{"formula": "SiO2 (amorphous, surface OH: 4.1 nm⁻²)", "case": "band of the N-C stretch of CH2 bonded to C and N (mixed with the C-C stretch of CH3 bonded to C; 2 modes per cell) at the reacting site after the step O-H* + Hf(NEtMe)4 → O-Hf(NEtMe)3* + HNEtMe, supercell cross-section 1.5 nm²", "xc": "rev-vdW-DF2", "remark": "one small patch, and a learned potential made the glass; the product may have lower forms", "mean length of the stretching bonds [Å]": 1.472}